Formula; Symmetry; Case; Theory; Remark; Result
CH3CH2CHC adspecies on the Si termination of CoSi2(111); -; -; rev-vdW-DF2; this method missed its lab check; formation energy w.r.t. CH4(g) + H2(g) 3.75 eV
the gas-phase dissociation SiMe3(OEt) → SiMe3 + OEt; -; -; B2GP-PLYP-D3(BJ)//ωB97X-D3(BJ); "not checked against measurements; a structure keeps a stray imaginary mode"; bond dissociation energy (BDE) at 0 K 5.03 eV
gas-phase formation of Al(SiCl3)(CH3)2 and SiHCl3 from AlH(CH3)2 and Si2Cl6 by silylation; -; -; ωB97X-D3(BJ); -; "ΔS of reaction at 1 bar and 298 K 17.0 J/(mol K); ΔZPE of reaction 5.5 kJ/mol"
In-doped layered hexagonal Ga0.75Sc0.25N (16.7% of cation sites, layers held flat); -; stress-free, Ga28Sc12In8N48 SQS supercell, one configuration; r²SCAN; not checked against measurements; energy above the wurtzite phase 253.7 meV per formula unit
gas-phase dissociation GeH2(iBu)⁺ → GeH2 + iBu⁺ (rearranged); -; -; ωB97M-V//ωB97X-D3(BJ); not checked against measurements; ΔE_diss(0 K) 1.51 eV
*CH3C(CH3)N → *CH3C(CH2)N + *H on theta-CuAl2(001) (Al-terminated); -; -; harmonic transition-state theory on optB88-vdW//rev-vdW-DF2; the same calculation in rev-vdW-DF2 missed its lab check on barriers; "200 °C forward rate constant, log10(k/s⁻¹) 4.5; 300 °C forward rate constant, log10(k/s⁻¹) 6.1; 400 °C forward rate constant, log10(k/s⁻¹) 7.2; log10 of the backward rate constant in site⁻¹ s⁻¹ at 300 °C and unit coverages 6.2"
β-Ga2O3; C2/m; In on Ga's site, octahedral Ga site, neutral, averaged over directions; r2SCAN + T-matrix and Boltzmann transport; this method missed its lab check; critical defect density n_c for a 10% loss of lattice thermal conductivity (LTC) at 300 K 1.1e+20 cm⁻³
adsorbate-free W(110); -; "O atom (in C5MoO5; bonded to C; one of 3 alike) of reacted Mo(CO)6 (split into C5MoO5 (on W) and CO (on W)), adsorption density 0.88 nm⁻²"; RPBE ΔSCF on r2SCAN+rVV10 geometries; "its lab check passed, but had no case like this; other products may be lower"; oxygen 1s electron binding energy below the Fermi level after calibration against a single experimental peak 532.24 eV
hydroxylated monoclinic HfO2(001), with 7.6 bridging OH per nm²; -; reaction O-H* + ZrCl4 → O-ZrCl3* + HCl (first ligand exchange), A_cell = 1.06 nm²; RPBE//r2SCAN+rVV10; "r2SCAN+rVV10 missed its lab check on barriers; a higher saddle may lie on the way; a lower path may exist"; "intrinsic activation energy (adsorbed state to transition state) 1.09 eV; E_TS relative to the separated reactants 0.53 eV; E(TS) − E(adsorbed products) 0.35 eV; overall ΔE‡ including the desorption step (greatest rise from any state to any that follows it) 1.09 eV"
4H-carborundum; -; Sr_Si center, 4H, Si(k) site, q = -2, defect concentration 1×10²⁰ cm⁻³, free-carrier scattering neglected, directionally averaged; HSE06 (partly with r2SCAN force constants) + T-matrix and Boltzmann transport; "the same calculation in r2SCAN missed its lab check on dopants that give free carriers; the defect's scattering is probably a little low; may not be converged in the phonon mesh; from a small supercell, whose images affect the defect strongly"; "κ_lat at 300 K with boundary scattering (L = 20 nm) 24.8 W m⁻¹ K⁻¹; κ_lat at 300 K with boundary scattering (L = 100 nm) 51.6 W m⁻¹ K⁻¹; κ_lat at 300 K with boundary scattering (L = 1000 nm) 80.5 W m⁻¹ K⁻¹"
hexagonal close-packed elemental lead; -; -; RPBE; "not checked against measurements; the lattice has imaginary phonons at 295 K in one or more functionals"; "specific Sharvin conductance, (0001) plane 0.834 ×10¹⁵ S/m²; specific Sharvin conductance, (10-10) plane 0.789 ×10¹⁵ S/m²; specific Sharvin conductance, (11-20) plane 0.765 ×10¹⁵ S/m²; specific Sharvin conductance, (10-11) plane 0.832 ×10¹⁵ S/m²; mean ballistic G/A, averaged over all planes 0.823 ×10¹⁵ S/m²"
single W adatom at a close-packed step of Cu(100); -; -; transition-state theory on RPBE with r2SCAN+rVV10's prefactor; "the same calculation in r2SCAN+rVV10 missed its lab check on barriers; the adatom is metastable, as it's lower once it enters or rearranges the surface; functionals disagree on its spin"; "ledge-diffusion hop rate per path along the step bottom at 25 °C 330000 s⁻¹; ledge-diffusion hop rate per path along the step bottom at 100 °C 7.7e+06 s⁻¹; ledge-diffusion hop rate per path along the step bottom at 250 °C 2.9e+08 s⁻¹; ledge-diffusion hop rate per path along the step bottom at 400 °C 2.1e+09 s⁻¹"